We ran PBEsol on CuSr2 (Fm-3m, No. 225) (remark: without LO-TO splitting) and found that its top optical phonon is 122 cm⁻¹. We ran HSEsol+SOC on Ga3Al4P6As (R3m) and found that its calculated band gap is 1.65 eV.